With hybrid DFT (HSE06), we obtain for zinc on the aluminum site near the interface of a-Al₂O₃ on a-InGaZnO₄ (2.0 Å into the amorphous Al2O3 from interface 2, at a site bonded to 4 O, Fermi level at the VBM of amorphous InGaZnO4, against hcp Zn and fcc Al) (remark: one site in one model; a hybrid's energy for a metal is a doubtful reference; not checked against measurements) a formation energy, charge state 0 of 6.29 eV and a formation energy, charge state -1 of 7.24 eV.
Calculations on the reaction NiCp2(g) + SiCl4(g) + 3 H2(g) → NiSi(s) + 2 CpH(g) + 4 HCl(g) with r2SCAN+rVV10//rev-vdW-DF2 (remark: this method missed its lab check, putting depositions too far uphill) yield a ΔE_elec of reaction of 1.64 eV, a ΔG at 200 °C with each gas at 1 bar of 0.87 eV, a ΔG at 300 °C with each gas at 1 bar of 0.68 eV and a ΔG at 400 °C with each gas at 1 bar of 0.50 eV.
Calculations on the (B_{C} + Cl_{C}) complex in 4H-carborundum in P6₃mc, No. 186 (4H polytype, charge +1, spin 1/2, on the hexagonal site of C and the quasi-cubic site of C, about Cs symmetry, nucleus: Si with 4 C at 1.88 to 1.91 Å and 1 Si at 2.62 Å, 2.62 Å from the atom with the most spin, mean of 2 alike) with r2SCAN on HSE06 geometries yield a net unpaired spin inside the atomic Voronoi polyhedron of 0.052 electrons.
Calculations on the HF₂⁻-mediated cleavage of the Si–N bond in the Si-rich SiN_x cluster Si(SiH₃)₂(NH₂)–NHSiH₃ in aqueous solution (3 further explicit waters, etchant at 1 mol/L, associative path) with ωB97M-V/C-PCM//B3LYP-D4 (remark: this method missed its lab check) yield a Gibbs free energy of the fourth intermediate (adduct) relative to the separated reactants at 25 °C of 30.2 kJ/mol, a G(TS5, Si–N cleavage) − G(separated reactants) at 25 °C of 30.0 kJ/mol and a ΔG(separated reactants → product complex) at 25 °C of -27.6 kJ/mol.
Calculations on Sc on Hf's site next to Sr on Hf's site in HfZrO4 in Pc (polar orthorhombic phase, Hf and Zr in alternate (001) planes, charge 0, spin 1/2, about C1 symmetry, nucleus: Sc with 7 O at 2.02 to 2.27 Å, part of the defect, 3.75 Å from the atom with the most spin) with r2SCAN on HSE06 geometries (remark: transition-metal guests' couplings missed their lab check; a lower, rearranged state exists) yield an isotropic ⁴⁵Sc hyperfine coupling constant A_iso of -0.07 MHz and an axial anisotropic part b of the scandium-45 hyperfine tensor (A∥ = a + 2b) of 0.25 MHz.
With hybrid DFT (HSE06), we obtain for Pd_{Zn} in MgSe₄Zn₃ in P4̄3m, No. 215 (an ordered alloy, with the pure elements as reservoirs) (remark: a hybrid suits this metal reservoir poorly; not checked against measurements) a midgap formation energy of 2.35 eV, a favoured charge state with the Fermi energy at the middle of the band gap of 0.00 e, an E_form at the VBM (q = +1) of 1.92 eV, an E_form at the VBM (q = 0) of 2.35 eV and an E_form at the VBM (q = -1) of 3.74 eV.
With r2SCAN on r2SCAN+rVV10 geometries, we obtain for a surface Si atom (bonded to H and 3 Si, and to B of the adsorbate; level with the adsorbate-free surface's top heavy atom) beside intact adsorbed BH3 on Si(111), with one H on each top Si atom (coverage 0.87 per nm²) a net Bader charge of the silicon atom in the ground state of 0.52 e and a Bader charge on core-ionised Si, counting the hole's positive charge of -0.75 e.
Calculations on the nonpolar orthorhombic Pbcn polymorph of HfO₂ at cation fractions of 3.12% Ba and 3.12% W (stress-free, one quasi-random Hf30BaWO64 cell) with HSE06 on r2SCAN+rVV10 geometries (remark: not checked against measurements) yield a highest occupied level relative to that of the polar Pca2_1 phase, aligned at the anions of -0.40 eV and a conduction-band offset relative to the polar Pca21 phase (anion-aligned) of 0.32 eV.
Calculations on a C atom (bonded to 3 H and C; C-C 1.54 Å) of intact adsorbed AlEt3 on β-Si3N4(0001) with 6.0 OH and 6.0 NH per nm² (coverage 0.67 per nm²) with r2SCAN+rVV10 (remark: the surface is metastable, as it has a lower form) yield a C-H bond distance of 1.09 Å and a vertical distance above the highest heavy atom of the adsorbate-free surface of 2.7 Å.
With r2SCAN+rVV10, we obtain for a free-standing (111) slab of monoclinic (P21/c) ZrO₂ with 6 cation layers (bare, doped with 1 Si for Zr per 49 Å² cell, dopants in the second cation layer) (remark: not checked against measurements) a Si incorporation energy with uptake of α-cristobalite SiO2 and release of monoclinic ZrO₂ of 1.501 eV per Si and a ΔE_vac(doped) − ΔE_vac(undoped) with ΔE_vac taken as dopant-side face minus far face of -0.02 eV.
With r2SCAN+rVV10 on r2SCAN geometries, we obtain for cleavage fracture on (211) planes in ScN (scandium(III) nitride) in Fm3̄m, No. 225 (with a stepped cut in a cell of 6.36 × 7.79 Å) (remark: not checked against measurements; may depend on the slab's thickness) a relaxed work of separation W_sep for the lowest-energy structure found with r2SCAN (both surfaces combined) of 6.14 J/m².
With RPBE at r2SCAN's lattice, we obtain for the (N_{O} + Hᵢ) complex in rhombohedral perovskite lanthanum aluminium oxide (charge 0, C1 symmetry, local vibrational mode: the 2nd highest of 2, a bend or wag of H across its bond to N) a harmonic vibrational frequency of 1008 cm^-1.
Calculations on the (v_{O} + Hᵢ) complex in m-hafnium(IV) oxide (on the O site with 4 Hf neighbours at a mean 2.20 Å, net spin 0 μB at charge -1 and 1 μB at charge -2) with DD-r2SCAN (remark: the host also self-traps holes; such values missed their lab check) yield a spectral width of the emission at T = 0 K (h⁺ capture, initial q = -2) of 0.47 eV.
Calculations on hydrolysis of SiF₃-OSi(CH₃)₃ at the Si-O bond by H2O in water (cluster model of a silylated oxide or low-k film) (3 further explicit waters, in pure water, associative path) with PBE0-D3(BJ)/SMD//B3LYP-D4 (remark: this method missed its lab check; no saddle was found, so a constrained structure stands in for it) yield a G_rel of the 1st TS (forming Si–O bond, 25 °C, zero at separated reactants) of 33.9 kJ/mol.
With harmonic transition-state theory on r2SCAN+rVV10//rev-vdW-DF2, we obtain for the surface reaction NO(a) → N(a) + O(a) on Si-terminated HfSi(210), indexed with b < c < a (remark: the same calculation in rev-vdW-DF2 missed its lab check on barriers) a log10 of the forward rate constant in s⁻¹ at 200 °C of 6.8, a log10 of the forward rate constant in s⁻¹ at 300 °C of 8.0, a log10 of the forward rate constant in s⁻¹ at 400 °C of 8.8 and a log10 of the backward rate constant in site⁻¹ s⁻¹ at 300 °C and unit coverages of -21.1.
Calculations on the first transition state in the aqueous cleavage of the Si-H bond of SiH2(CH3)-H (a cluster model of hydrogen-rich SiC or SiCO) by F⁻ (3 further explicit waters, etchant at 1 mol/L, associative path; at this point: Si-F forms) with ωB97M-V/SMD//B3LYP-D4 yield a Wiberg index of the scissile Si–H bond to the leaving group of 0.90, an IAO charge on the central Si atom of 0.86 e, a q_IAO(leaving H) of -0.20 e and a forming-bond Si–F Wiberg index of 0.17.
Calculations on a Ga atom (with a share of the trapped electrons; neighbours O at 1.84, 1.91 and 1.96 Å; nearest metal Ga at 2.54 Å; 3.81 Å from the defect) at an O vacancy holding one H (charge -1; as H on metal; the missing O was bonded to 2 In and 2 Ga; nearest metals Ga at 1.7 Å, Ga at 1.9 Å, In at 2.9 Å, In at 3.4 Å and In at 3.4 Å) in amorphous In-Ga-Zn-O (In:Ga:Zn = 3:2:1) with DFT (r2SCAN) (remark: a learned potential made the glass; it may ionize in a larger cell; metals trap two of the electrons, and in HSE06 such forms are almost never as stable as charge +1; includes a lasting rearrangement of the glass) yield a gain ΔNs in sphere-integrated s-state occupation, referenced to the same atom in the defect-free system of 0.09.
With DFT (r2SCAN), we obtain for one Ni interstitial in carbon-doped oxide (SiCOH) with a methyl-to-Si ratio of 1/3 (charge +1, mean over cells' lowest sites) (remark: the glass is a bond-switching model) a Ni Bader charge of 0.75 e and a net spin moment of 1 μ_B.
With DFT (r2SCAN), we obtain for an In atom (neighbours O at 2.05, 2.07, 2.08 and 2.13 Å; nearest metal In at 3.19 Å; 2.28 Å from the defect) at an O vacancy (charge +2; the missing O was bonded to 4 In; nearest metals In at 2.3 Å, In at 2.5 Å, In at 2.5 Å, In at 3.1 Å and In at 3.6 Å) in amorphous In-Ga-Zn oxide (In:Ga:Zn = 10:1:1) (remark: such values missed their lab check, which had only other elements; a learned potential made the glass; the sign means little, as η is near 1) a quadrupole coupling constant C_Q of ¹¹⁵In of 298 MHz and a quadrupole asymmetry parameter η of 0.96.
Calculations on an ordered monolayer of the carboxylic acid C12H22O2 (R-COOH → RCOO* + H*, R = undec-10-enyl, H* on a surface anion) on clean (101̄0) facet of GaN with optB88-vdW on rev-vdW-DF2 geometries (remark: this kind of calculation missed its lab check) yield a most favourable monolayer density in terms of energy per molecule (of 2.43, 3.04 and 4.06) of 3.04 molecules/nm².
Calculations on Cr_{Ga} in 3C-gallium monophosphide (charge -1, 4 unpaired electrons) with DFT (r2SCAN) (remark: rough, as its electronic state depends on the k-points) yield a Cr off-site displacement Δr of 0.06 Å.
Calculations on a free-standing 0.8 nm diameter [110] nanowire of HfN in Fm-3m (14 atoms per repeat, as Hf7N7) with PBEsol on rescaled r2SCAN geometries (remark: this method missed its lab check on elements' work functions) yield an electron work function of 3.62 eV.
With PBEsol ΔSCF on r2SCAN+rVV10 geometries, we obtain for an N atom (in C4H12NO3Si; bonded to 2 C and Si) of the adsorbed product of the step O-SiH2(NEt2)* + O3 → O-SiH2(NEtCHMe-OOOH)* (earlier: SiH2(NEt2)2 binds at O-H and loses NEt2 as HNEt2) on hydroxylated α-cristobalite SiO₂(101) (single silanols, 4.9 OH/nm²) (coverage 0.61 per nm²) (remark: not checked against measurements; the product may have lower forms) a ΔEB(N 1s) vs. N bonded to 2 C and Si in gas-phase SiH2(NEt2)2 of 0.84 eV.
Calculations on an O atom (bonded to 2 In and 1 Ga; 3.00 Å from the defect) at an O vacancy holding two H (charge 0; as two H on metals; the missing O was bonded to 2 In and 2 Ga; nearest metals Ga at 2.2 Å, In at 2.3 Å, In at 2.4 Å, Ga at 2.5 Å and In at 3.4 Å) in amorphous In-Ga-Zn-O (In:Ga:Zn = 2:3:1) with DFT (r2SCAN) (remark: such values missed their lab check; a learned potential made the glass) yield a ¹⁷O QCC (C_Q) of 6.40 MHz and a quadrupole asymmetry parameter η of 0.48.